r²SCAN run on Si0.5Ge0.5(100)-(2×1), with one H on each dimer atom, then modified (added O: 3.3 per nm²), recoil ejection of SiHO from the surface, kick along the outward normal to the group SiHO as a whole with ligands that it shared with its neighbours, which has 1 Si-Ge, 1 Si-O and 1 O-Si bonds to the surface and whose Si lies 1.36 Å below the highest atom, 1.22 nm² cell at 0 K finished: mean Bader charge on the bonded O neighbors before the kick = -1.64 e
r²SCAN run on monoclinic ZrO2, carbon-gallium pair (C(O)–Ga(Zr)), charge +1, on the O site with 3 Zr at 2.05 to 2.16 Å, atom: Ga with 1 C at 1.89 Å and 4 O at 1.93 to 2.04 Å, part of the defect finished: ground-state q_Bader(Ga) = 1.72 e
r2SCAN on HSE06 geometries run on hexagonal GaN, manganese-nitrogen pair (Mn(Ga)–N(i)), charge -1, spin 2, about Cs symmetry, nucleus: Ga with 4 N at 1.85 to 1.94 Å, 3.36 Å from the atom with the most spin, mean of 2 alike finished: CQ(⁶⁹Ga) = -15.1 MHz, Voronoi atomic spin population ρ = 0.005 electrons
optB88-vdW//rev-vdW-DF2 run on the reaction CH3CH2CH3* → CH3CH2CH2* + H* on Al-terminated D023-ZrAl3(110) (remark: the same calculation in rev-vdW-DF2 missed its lab check) finished: Ea from the adsorbed reactant = 1.41 eV, Ea,app (from the gas-phase reactant) = 1.06 eV
r²SCAN run on Ti substituting for Si at the coincidence interface of tetragonal MoSi2(110) with Ta-terminated WC-type TaN(0001), substituting for Si 1.0 Å from the interface plane, one solute atom per 0.71 nm², matched at 4:9 surface cells, rotated by 0.1°, TaN strained by 2.8% and 2.5% (remark: not checked against measurements; an idealized interface, with no sites tried inside the TaN) finished: E_seg relative to a substitutional site in bulk MoSi2 (negative if bound) = -1.03 eV
r²SCAN run on Hf in P63/mmc, Os on Hf's site at the I2 stacking fault on (0001) finished: nearest-neighbour distance of Os at the site closest to the fault plane = 2.623 Å, shortest bond length of Os in the bulk-like region away from the fault = 2.659 Å, relaxation volume Ω_rel in the bulk-like region distant from the fault = -8.1 Å3
r2SCAN+rVV10 run on one Ga atom on a free-standing 1H-MoSe2 sheet with a MoSe3 vacancy complex cut from the top side, three Se neighbours of the missing Mo being absent, activated state for permeation through the membrane finished: E_def(sheet) = 0.17 eV
DD-RSH-CAM run on orthorhombic SrBi2Ta2O9 in Cmc21, scandium substitutional on tantalum finished: highest stable defect charge state = 2 e, lower end of the stable charge-state range = -2 e
r²SCAN run on amorphous ternary oxide containing indium and zinc in a mole ratio of 1 to 5, O atom (bonded to 2 In and 2 Zn at 1.99 to 2.17 Å), pristine structure from quench run 4 (remark: such values missed their lab check; a learned potential made the glass) finished: ¹⁷O C_Q = 2.90 MHz, quadrupolar asymmetry parameter ηQ = 0.27
RPBE//rev-vdW-DF2 run on the reaction Mo(PF3)* → Mo* + PF3* on Mo/Si-terminated tetragonal MoSi2(110) (remark: a ligand is bound by another atom than usual; the saddle has no imaginary mode on a rigid slab) finished: Ea from the adsorbed reactant = 0.07 eV
rev-vdW-DF2 run on bare β-Ga2O3(010), ordered monolayer of the thiol C6H6S (R-SH → RS* + H*, R = phenyl, H* on a surface anion), coverage 4.37 molecules nm⁻², 3 per surface cell (remark: not checked against measurements; the uncoated surface has a lower, rebuilt form) finished: average reaction energy per adsorbate (uncoated surface and gas as reference, negative = favourable) = -2.16 eV, ΔE_rxn per unit area (vs uncoated surface + gas, negative if exothermic) = -9.4 eV/nm²
PBEsol on r2SCAN+rVV10 geometries run on freestanding (100)-oriented HfO2 thin film 6 cation layers thick, cut from the ferroelectric orthorhombic Pca2_1 phase, polar axis [001], bare (1×2) slab, 2 Dy on Hf sites and 1 oxygen vacancy per 51 Å², dopants in the topmost cation layer (remark: the same calculation in r2SCAN+rVV10 missed its lab check; the doped film is only metastable; the doped film is only metastable with the dopants in the middle; includes a rearrangement of a face with the dopants in the middle) finished: segregation energy of Dy from the film's middle, negative if favorable = -0.548 eV per Dy
r²SCAN run on additional F atom in a-Ta50Si20N30, in one cell, at the highest saddle of the easiest endless path, with nearby atoms Ta 2.02, Si 2.27, Ta 2.36, Ta 2.50 Å away, without zero-point energy (remark: not checked against measurements; for H in metallic glasses such barriers are mostly above the measured ones; a learned potential made the glass) finished: permeation activation energy EP per atom with respect to F2 gas = -0.84 eV
TASK run on La substituting for Hf near the a-HfO2/a-InGaZn4O7 interface, 0.8 Å deep in the a-HfO2 layer measured from interface 1, bonded to 5 O (remark: one site in one model; a metastable level in HSE06; involves a charge at which the stack's own anions bond to each other; the same calculation in HSE06 missed its lab check) finished: Fermi level above the amorphous InGaZn4O7 VBM at which charge states +1 and 0 have equal formation energy = 1.14 eV
r²SCAN run on non-crystalline In–Ga–Zn oxide with [In]:[Ga]:[Zn] = 2:3:1, Ga atom (neighbours O at 1.82, 1.86, 1.88 and 1.91 Å; nearest metal Zn at 2.98 Å; 2.56 Å from the defect) at interstitial H (charge +1; as a hydroxyl; nearest metals Ga at 2.4 Å, Ga at 2.5 Å, Ga at 2.6 Å, In at 2.8 Å and Zn at 2.8 Å) (remark: such values missed their lab check; a learned potential made the glass) finished: nuclear quadrupole coupling constant C_Q of ⁷¹Ga = 34.9 MHz, quadrupolar asymmetry parameter ηQ = 0.50
r2SCAN+rVV10 with HSE06 band edges run on ordered GeSe0.25S0.75 in P-1, magnesium substitutional on germanium, ordered alloy, site 2i, nearest neighbors S ×3, mean distance 2.44 Å, μ set to pure-element values (remark: not checked against measurements) finished: formation energy with the Fermi level at midgap = -1.97 eV, thermodynamically stable charge state at EF = E_VBM + Eg/2 = 0.00 e
transition-state theory on rev-vdW-DF2//r2SCAN+rVV10 run on otherwise H-covered Ge(001)-2×1, reaction SiHCl3(g) → SiHCl2* + Cl* (dissociative adsorption; SiHCl2 goes to the Ge atom and Cl to the Sn atom) at neighbouring atoms of two dimers in one row (bare Ge and bare Sn), 2.56 nm² cell (remark: r2SCAN+rVV10 missed its lab check on barriers) finished: base-10 logarithm of the per-site rate (s⁻¹, per free site) of barrier crossing from the gas at 1 Torr and 300 °C = -0.2, base-10 logarithm of the per-site rate (s⁻¹, per free site) of barrier crossing from the gas at 1 Torr and 400 °C = 0.0, base-10 logarithm of the per-site rate (s⁻¹, per free site) of barrier crossing from the gas at 1 Torr and 500 °C = 0.1, common logarithm of the rate constant in s⁻¹ for the adsorbed reactant to cross the barrier at 300 °C = 7.6, common logarithm of the rate constant in s⁻¹ for the adsorbed reactant to cross the barrier at 400 °C = 8.2, common logarithm of the rate constant in s⁻¹ for the adsorbed reactant to cross the barrier at 500 °C = 8.7
r²SCAN run on near-interface V_O plus H for Al2O3 on In-terminated InAs(001), 0.4 Å into the amorphous Al2O3 from interface 1, the upper cation-terminated (001) face of InAs against Al2O3 (remark: one site in one model; one charge is only metastable; includes a wider rearrangement of the stack; the same calculation in HSE06 missed its lab check) finished: thermodynamic charge transition level ε(+1/0) referenced to the InAs valence band maximum = 1.28 eV, thermodynamic charge transition level ε(+1/-1) referenced to the InAs valence band maximum = 1.05 eV
transition-state theory on ωB97M-V//r2SCAN+rVV10 run on hydroxylated wurtzite ZnO(10-10), with 3.0 terminal OH, 3.0 bridging OH and 3.0 H2O per nm², reaction O-H* + GaMe3 → O-GaMe2* + CH4 (first ligand exchange), 1.34 nm² cell (remark: r2SCAN+rVV10 missed its lab check on barriers) finished: common logarithm of the rate constant in s⁻¹ for the adsorbed reactant to cross the barrier at 300 °C = 6.3, common logarithm of the rate constant in s⁻¹ for the adsorbed reactant to cross the barrier at 400 °C = 7.3
G0W0@ωB97X-D3(BJ)//ωB97X-D3(BJ) run on gaseous CdCl2, name: cadmium dichloride finished: binding energy of the occupied level numbered 1 from the HOMO, degenerate sets counted once = 11.5 eV
HISS run on baddeleyite-type HfO2, nitrogen-nitrogen pair (N(O)–N(O)), 3-fold Hf-coordinated O site (mean distance 2.08 Å) and 3-fold Hf-coordinated O site (mean distance 2.08 Å), total magnetic moment 0 μB for q = 0 and 1 μB for q = -1, metastable configuration for q = -1 (remark: it has rearranged away from the named sites; one charge is never the lowest (negative U); the host also self-traps holes; such values missed their lab check) finished: vertical emission energy for radiative hole capture at charge state -1 = 4.26 eV
r²SCAN run on amorphous In-Ga-Zn oxide (In:Ga:Zn = 5:1:3), O atom (bonded to 2 In, 1 Ga and 1 Zn; 3.23 Å from the defect) at interstitial H (charge -1; as H on metal; nearest metals In at 1.8 Å, In at 1.9 Å, Zn at 2.8 Å, Ga at 2.9 Å and Zn at 3.2 Å) (remark: not checked against measurements; a learned potential made the glass; usually not the lowest form at this charge; without the cell's charged background, about 0.2 eV higher per unit of positive charge; with the core hole its sign may differ) finished: O 1s BE shift (initial state only) vs. mean O BE of the defect-free film = -0.22 eV, initial-state O 1s core-level binding energy shift relative to the same atom in the defect-free structure = -0.24 eV
r2SCAN+rVV10 run on amorphous InGaZnO4 with 6.9 OH per nm², band of the O-H stretch of hydrogen-bonded OH bonded to Ga and In (one mode per cell) at the reacting site after the step O-ZrCl3* + H2O → O-ZrCl2(OH)* + HCl (earlier: ZrCl4 binds at O-H and loses Cl as HCl), 1.2 nm² cell (remark: such values missed their lab check in r2SCAN+rVV10; one small patch, and a learned potential made the glass; other bonds also changed, which the equation doesn't show; the product may have lower forms) finished: harmonic vibrational frequency = 3302 1/cm, ω_harm (D in place of H) = 2409 1/cm
r²SCAN run on rutile (TiO2), gallium-gallium pair (Ga(Ti)–Ga(Ti)), charge state -2 (remark: such values missed their lab check) finished: O 1s binding-energy shift from the defect-free crystal in the initial-state approximation (average of 2 atoms 1.3 Å from the defect center) = -0.22 eV, O 1s binding-energy shift from the defect-free crystal in the initial-state approximation (average of 4 atoms 2.5 Å from the defect center) = -0.01 eV, O 1s binding-energy shift from the defect-free crystal in the initial-state approximation (average of 4 atoms 3.2 Å from the defect center) = -0.14 eV